When a Ti vacancy (in the electrode's outer plane; nearest its centre are C at 2.1 Å, Al at 2.4 Å and Al at 2.6 Å) in a stack of monoclinic HfO2(001) between Ti3AlC(001) electrodes is calculated with PBEsol on r2SCAN geometries (remark: atoms' shifts narrowly missed their lab check; one small model of the interface; atoms move off their sites; the stack's own moments are left out), the defect-induced initial-state O 1s CLS of a single atom at 3.9 Å from the centre of the defect is 0.20 eV, the defect-induced initial-state Ti 2p CLS of a single atom at 4.0 Å from the centre of the defect is -0.08 eV and the defect-induced initial-state Hf 4f CLS of a single atom at 4.1 Å from the centre of the defect is -0.24 eV.